DFT results

## Pd7PbAs2 (I4/mmm)
r2SCAN results
a: 4.075 Å
unit-cell parameter c: 20.29 Å
ρ_calc: 10.86 g cm⁻³
mean nearest-neighbour distance: 2.580 Å

## Li2FeGaF7 (Imma)
PBE+U results
E_f: -2.87 eV atom⁻¹

## hexagonal FeGe
AM05 results
D(E) averaged from about 0.2 eV below to about 0.2 eV above EF: 0.855 states/eV per atom
electron spin polarization in an energy window around EF: -43.75 %
maximum local spin moment: 1.430 μB
measured: ordered moment 1.67 μB (hexagonal, for Fe, 4.2 K)

## Sc3Ni2Ag (P4/mmm), +2.4% biaxial strain in the (100) plane, other dimensions held
PBEsol results
D(E) averaged from about 0.2 eV below to about 0.2 eV above EF: 0.764 states/eV per atom
strain-induced change in total energy: 12.55 meV atom⁻¹
mean biaxial stress (tension positive): 5.040 GPa

## AuGaF5 (P4/n)
rVV10 results
atomic volume: 14.7 A^3/atom

## MgPb4Se4Te (I4mm)
r2SCAN results
E_f: -0.73 eV atom⁻¹

## InBiS2 (R-3m), +1.6% (0001) biaxial strain
LDA (VWN) results
D(E) averaged from about 0.2 eV below to about 0.2 eV above EF: 0.153 states/eV per atom
mean Fermi speed: 10.55 10⁵ m/s

## W3Co2Al3 (P-62m), -1.2% biaxial strain in the (11-20) plane
EAM (force field) results
remark: doubtful: the cells may differ in a second way, such as a distortion that only some of them made, so their differences needn't come from the stated change
atomic volume: 16.0 A^3/atom